Simulation summary

When RuTa5 (Cmmm) (+3% uniaxial strain along [100]) is calculated with optB88-vdW, the average DOS within approximately ±0.2 eV of the Fermi level is 0.770 states/eV per atom.